Task: estimate the LAK ΔSCF on r²SCAN geometries result for an In atom (with a share of the trapped electrons; neighbours O at 2.04, 2.14, 2.17 and 2.21 Å; nearest metal In at 3.14 Å; 1.96 Å from the defect) at an O vacancy (charge 0; the missing O was bonded to 4 In; nearest metals In at 1.6 Å, In at 2.0 Å, In at 2.2 Å, In at 2.6 Å and Ga at 3.7 Å) in amorphous In-Ga-Zn oxide (In:Ga:Zn = 4:1:1) (remark: not checked against measurements; a learned potential made the glass; it may ionize in a larger cell).
Answer: In 3d binding energy relative to the average for indium in the defect-free film -0.48 eV

Q: What does HSE06 ΔSCF on r²SCAN geometries give for the nearest metal to an H on metal at an O vacancy holding two H (charge 0) in In-Zn-O in the amorphous phase (In:Zn at. ratio 1:1) (remark: not checked against measurements; a learned potential made the glass; most sites include a lasting rearrangement of the glass)?
A: The In 3d BE shift vs. the defect-free film's In mean (average of 5 In sites) is 0.02 eV, the lowest In 3d chemical shift from the mean indium binding energy in the defect-free film (5 sites where the atom is indium) is -0.11 eV, the In 3d core-level binding energy shift relative to the In average in the defect-free film (maximum over 5 sites where the atom is In) is 0.18 eV and the In 3d binding energy shift scatter (1σ, 5 sites where the selected atom is In) is 0.11 eV.

Q: What does r²SCAN ΔSCF give for an In atom (neighbours O at 2.04, 2.09, 2.14 and 2.17 Å; nearest metal Zn at 3.25 Å; 2.22 Å from the defect) at an O vacancy (charge +2; the missing O was bonded to 2 In and 1 Ga; nearest metals In at 2.2 Å, Ga at 2.7 Å, Zn at 2.7 Å, In at 2.7 Å and Zn at 3.0 Å) in amorphous In-Ga-Zn oxide (In:Ga:Zn = 2:1:1) (remark: not checked against measurements; a learned potential made the glass; without the cell's charged background, about 0.2 eV higher per unit of positive charge)?
A: The In 3d binding energy relative to the average for indium in the defect-free film is 0.81 eV.

Task: estimate the r²SCAN ΔSCF result for an In atom (with a share of the trapped electrons; neighbours O at 2.10, 2.18, 2.23 and 2.26 Å; nearest metal In at 2.79 Å; 2.48 Å from the defect) at interstitial H (charge -1; as a hydroxyl; nearest metals In at 2.5 Å, Zn at 2.7 Å, Zn at 2.7 Å, Zn at 2.7 Å and Zn at 2.7 Å) in amorphous indium gallium zinc oxide with an atomic ratio of In:Ga:Zn = 1:1:4 (remark: not checked against measurements; a learned potential made the glass; metals trap two of the electrons, and in HSE06 such forms are almost never as stable as charge +1; includes a lasting rearrangement of the glass; without the cell's charged background, about 0.2 eV higher per unit of positive charge).
Answer: In 3d binding energy relative to the average for indium in the defect-free film -0.32 eV